Simulation summary

Compound, Symmetry, Case, Theory, Remark, Result
Ru(PF3)2 adsorbed on Al/Ru-terminated RuAl(110), -, -, rev-vdW-DF2, "a pose with a barely broken bond is lower; some starts fell apart, so it may be short-lived", "d_min(Ru_ads-Ru_surf) 2.39 Å; d_min(Ru–Al), adsorbate Ru to surface Al 2.46 Å; d_min(P–Ru), adsorbate P to surface Ru 2.17 Å; d_max(Ru-P) within the adsorbate 2.92 Å; d_max(F-P) within the adsorbate 1.63 Å"
cubic C, "Fd-3m, cubic", "substitutional vanadium impurity, charge 0, spin 1/2, about D2d symmetry, nucleus: C with 3 C at 1.50 to 1.51 Å and 1 V at 1.81 Å, 1.81 Å from the atom with the most spin, mean of 4 alike", PBEsol on HSE06 geometries, not a gapped ground state in this method, isotropic HFCC for ¹³C -12.7 MHz; anisotropic ¹³C HFC A_aniso (A∥ = A_iso + 2A_aniso) -0.48 MHz; atomic spin population (Voronoi partitioning) 0.004 electrons
gas-phase ligand-exchange reaction Hf(N(CH3)2)4 + Al(CH3)3 → Hf(N(CH3)2)3(CH3) + Al(N(CH3)2)(CH3)2, -, -, collision-limit rate theory on ωB97M-V//ωB97X-D3(BJ), "not checked against measurements; no saddle was found, and the real rate may be far lower; one step's saddle wasn't found in DFT; the pair may be trapped as a complex", log10 of an upper bound on the high-pressure-limit rate coefficient in cm³ molecule⁻¹ s⁻¹ at 100 °C -10.3; log10 of an upper bound on the high-pressure-limit rate coefficient in cm³ molecule⁻¹ s⁻¹ at 200 °C -10.1; log10 of an upper bound on the high-pressure-limit rate coefficient in cm³ molecule⁻¹ s⁻¹ at 300 °C -9.9; log10 of an upper bound on the high-pressure-limit rate coefficient in cm³ molecule⁻¹ s⁻¹ at 400 °C -9.8
polar orthorhombic (Pca21) HfO2 with La on 6.25% of the cation sites and Ta on 6.25% of the cation sites, -, "(001)-oriented film at -2% epitaxial strain, biaxial, one Hf28La2Ta2O64 special quasirandom structure, uniform switching through the t-phase", PBEsol, not checked against measurements, "activation barrier for ferroelectric switching 58.6 meV per formula unit; ΔE between final and initial polarization states, E_final − E_initial, with dopants kept on their original sites -6.6 meV per formula unit; half of the polarisation reversal 2P_s along the c-axis 57.4 μC/cm²"
gaseous BH2N(C(CH3)(NCH(CH3)2))(CH(CH3)2), -, 10 Pa in 100 Pa N2, unimolecular rate theory on r2SCAN-D4//PBE0-D3(BJ), the same calculation in ωB97M-V missed its lab check on main-group rates; faster routes may be missing, "log k upper limit (base 10, k in s⁻¹) for total one-step unimolecular decomposition at 400 °C 0.0"
amorphous In-Ga oxide (In:Ga = 1:2), -, "Ga atom (neighbours O at 1.84, 1.90 and 1.94 Å; H at 1.53 Å; nearest metal Ga at 3.02 Å; 1.53 Å from the defect) at an O vacancy holding one H (charge -1; as H on metal; the missing O was bonded to 3 Ga; nearest metals Ga at 1.6 Å, In at 2.2 Å, Ga at 2.3 Å, Ga at 2.9 Å and Ga at 3.4 Å)", LAK on r2SCAN geometries, "such values missed their lab check; a learned potential made the glass; metals trap two of the electrons, and in HSE06 such forms are almost never as stable as charge +1", NQCC C_Q for Ga-71 26.1 MHz; asymmetry ηQ of the quadrupole coupling tensor 0.64
amorphous In-Zn oxide (In:Zn = 2:1), -, "O atom (bonded to 2 In and 2 Zn at 1.90 to 2.34 Å), defect-free, quenched sample 7", r2SCAN with semicore states, such values missed their lab check; a learned potential made the glass, oxygen-17 quadrupolar coupling C_Q -1.72 MHz
"hydroxylated monoclinic HfO2(-111), with 2.3 terminal OH, 2.3 bridging OH and 2.3 H2O per nm²", -, "Si atom (in SiH3; bonded to 3 H, and to O of the surface) of the adsorbed product of the step O-H* + SiH3(NiPr2) → O-SiH3* + HNiPr2, coverage 0.76 per nm²", PBEsol ΔSCF on r2SCAN+rVV10 geometries, not checked against measurements; the product may have lower forms, Si 2p3/2 core-level shift with respect to gaseous SiH3(NiPr2) (its Si bound to 3 H and N) -0.39 eV
a-In–Ga–Zn–O with cation ratio In:Ga:Zn = 1:4:1, -, "O atom (bonded to 3 Ga; 2.84 Å from the defect) at an O vacancy (charge +2; the missing O was bonded to 3 Ga; nearest metals Ga at 2.4 Å, Ga at 2.7 Å, Ga at 2.9 Å, Ga at 3.3 Å and Ga at 3.5 Å)", r²SCAN, "not checked against measurements; a learned potential made the glass; without the cell's charged background, about 0.2 eV higher per unit of positive charge; with the core hole its sign may differ", "ΔEB(O 1s, initial state) with respect to the pristine-film O average -0.09 eV; initial-state O 1s core-level binding energy shift relative to the same atom in the defect-free structure 0.07 eV"
a-In–Ga–Zn–O with cation ratio In:Ga:Zn = 2:3:1, -, "O atom (bonded to 2 In, 1 Ga and 1 Zn at 1.87 to 2.30 Å), pristine, quenched model 5", LAK on r2SCAN geometries, such values missed their lab check; a learned potential made the glass, oxygen-17 quadrupolar coupling C_Q -2.04 MHz
"InGaZnO4 (amorphous, quench rate = 3 K/ps)", -, "Ga atom (bonded to 5 O; 3.80 Å from the defect) at interstitial H (charge -1; as H on metal; nearest metals In at 1.8 Å, Zn at 2.5 Å, Ga at 2.9 Å, In at 3.1 Å and Ga at 3.1 Å)", r²SCAN, "not checked against measurements; a learned potential made the glass; usually not the lowest form at this charge; includes a lasting rearrangement of the glass; without the cell's charged background, about 0.2 eV higher per unit of positive charge; with the core hole its sign may differ", "ΔEB(Ga 1s, initial state) with respect to the pristine-film Ga average -0.18 eV; initial-state Ga 1s core-level binding energy shift relative to the same atom in the defect-free structure 0.06 eV"
amorphous indium zinc oxide with an atomic In:Zn ratio of 1:2, -, "In atom (bonded to 5 O; 2.93 Å from the defect) at interstitial H (charge +1; as a hydroxyl; nearest metals Zn at 2.4 Å, Zn at 2.5 Å, Zn at 2.5 Å, In at 2.6 Å and Zn at 2.6 Å)", r²SCAN, "not checked against measurements; a learned potential made the glass; without the cell's charged background, about 0.2 eV higher per unit of positive charge; with the core hole its sign may differ", "ΔEB(In 1s, initial state) with respect to the pristine-film In average 0.27 eV; initial-state In 1s core-level binding energy shift relative to the same atom in the defect-free structure 0.02 eV"
reaction HfCpCl2* → HfCpCl* + Cl* on Si-terminated HfSi(210) (axes b < c < a), -, -, harmonic transition-state theory on r2SCAN+rVV10//rev-vdW-DF2, the same calculation in rev-vdW-DF2 missed its lab check on barriers, decadic logarithm of the forward rate coefficient in s⁻¹ at 200 °C 5.2; decadic logarithm of the forward rate coefficient in s⁻¹ at 300 °C 6.5; decadic logarithm of the forward rate coefficient in s⁻¹ at 400 °C 7.4
"Ru(0001), with a quarter layer of O in hcp hollows (2×2)", -, "C atom (in CH3ClSi; bonded to 3 H and Si) of reacted SiMeCl3 (split into CH3ClSi (on O and Ru) and 2 × Cl (on Ru)), coverage 0.99 per nm²", PBEsol ΔSCF on r2SCAN+rVV10 geometries, "its lab check passed, but had no case like this; other products may be lower", C 1s core-level binding energy relative to EF (calibrated against one experimental peak) 283.83 eV
reaction Zr(N(CH3)2)3Cp(g) + 4 AlH3(N(CH3)3)(g) → ZrAl3(s) + AlCp(g) + 4 N(CH3)3(g) + 3 CH3NCH2(g) + 15/2 H2(g), -, -, rev-vdW-DF2, "this method missed its lab check, putting depositions too far uphill", "electronic energy change of the reaction, ΔE 4.99 eV; Gibbs reaction energy at 200 °C, all gases at 1 bar each -2.24 eV; Gibbs reaction energy at 300 °C, all gases at 1 bar each -3.58 eV; Gibbs reaction energy at 400 °C, all gases at 1 bar each -4.93 eV"
third transition state in the aqueous cleavage of the Si-O bond of Si(OH)3-OB(OH)2 (a cluster model of borosilicate glass) by HF2⁻ with NH4⁺, -, "3 further explicit waters, etchant at 1 mol/L, its parts already together, associative path; at this point: Si-O breaks", ωB97M-V/SMD//B3LYP-D4, -, Wiberg bond index of the Si–O bond to the leaving group 0.21; IAO-derived charge of the silicon center 1.96 e; IAO charge on the leaving O -0.73 e
a single Sb adatom at a close-packed step of Ir(100), -, -, RPBE, -, "energy change for attachment to the step from the lower terrace, relative to the terrace site 0.169 eV"
α-Al2O3, R-3c, "Zn on Al's site next to Zr on Al's site, in its lowest form at each charge", HSEsol, not checked against measurements, "algebraically smallest eigenvalue of Pij, the elastic dipole tensor, in the 0 charge state (positive if the crystal expands) 21.2 eV; second-largest principal component of the elastic dipole tensor for charge state 0 (positive if the defect expands the lattice) 27.9 eV; elastic dipole tensor, max. principal value (q = 0, > 0 for expansion) 27.9 eV"
O_N at an interfacial N dangling bond with Si2Ga back-bonds in Si3N4 on the polar faces of Al0.25Ga0.75N, -, 1.4 Å into amorphous Si3N4 from interface 1 (metal-polar Al0.25Ga0.75N(0001)/Si3N4), r²SCAN, one site in one model; shallow levels aren't counted; the defect moves or rebonds away from this site; the carrier is trapped on other atoms nearby, energetically favoured charge state with EF at the top of the Al0.25Ga0.75N valence band 1 e; stable charge state at the CBM of Al0.25Ga0.75N 0.00 e
hydroxylated MgO(111) substrate with 13.1 × 10¹⁴ bridging OH groups/cm², -, "C atom (in C5H5MgO3; bonded to H, O and 2 C; one of 2 alike) of the adsorbed product of the step O-Mg(C5H5)* + O3 → O-Mg(C5H5O3)* (earlier: MgCp2 binds at O-H and loses Cp as CpH), θ = 1.09 nm⁻²", r2SCAN on r2SCAN+rVV10 geometries, the product may have lower forms, Bader charge on C in the ground state 0.42 e; Bader charge of C with the core hole (hole charge included) -0.58 e; Bader electron gain ΔN of the adsorbate in response to core ionization (overestimates the transferred charge) 0.09
InP, F-43m, "recoiling In atom, bonded to 4 P, 144-atom cell at 0 K, kicked along [-1 -0.72 0.65], 11° from pointing at a bonded neighbour, on a line that passes 0.5 Å from the P atom 2.5 Å ahead, one trajectory after a recoil of 17.2 eV", PBEsol on r2SCAN geometries, not checked against measurements, total formation energy of the relaxed residual defects 5.36 eV
polar orthorhombic (Pca21) Hf0.75Zr0.25O2 with Ba on 3.12% of the cation sites and compensating vacancies on 1.56% of the O sites, -, "stress-free, one quasi-random Hf23Zr8BaO63 cell, uniform polarization reversal with the polar and spacer layers swapping roles", r2SCAN+rVV10, another path to the same state is lower, average volume per cation in the transition-state structure 35.70 Å^3; computed energy gap (at the transition state) 4.35 eV
trigonal C1 Ta2, "P-3m1, trigonal", substitutional Pd on the Ta site (Pd_Ta), RPBE on r2SCAN geometries, not checked against measurements, dissolution energy of Pd with elemental bulk Pd and Ta as reference states 2.53 eV
amorphous indium zinc oxide with an atomic In:Zn ratio of 1:1, -, "In atom (with a share of the trapped electrons; neighbours O at 2.16, 2.18, 2.23, 2.24 and 2.25 Å; nearest metal Zn at 2.92 Å; 1.94 Å from the defect) at an O vacancy with one H 3.4 Å away (charge -1; as H on metal; the missing O was bonded to 3 In and 1 Zn; the metals nearest to the vacant site are Zn at 1.6 Å, In at 1.9 Å, In at 1.9 Å, In at 2.8 Å and In at 3.4 Å)", HSE06 on r2SCAN geometries, "such values missed their lab check, which had only other elements; a learned potential made the glass; it may ionize in a larger cell; metals trap two of the electrons, and in HSE06 such forms are almost never as stable as charge +1; the sign means little, as η is near 1", ¹¹⁵In quadrupolar coupling constant C_Q 60 MHz; asymmetry ηQ of the quadrupole coupling tensor 0.98